- Cs3F7Mn (P4/mbm): DFT-HSE06 calculated direct gap Eg^dir 4.04 eV
- Rb3DyBi2S6 (C2/m): r2SCAN+rVV10 (remark: 4f levels left out) calculated direct gap Eg^dir 2.41 eV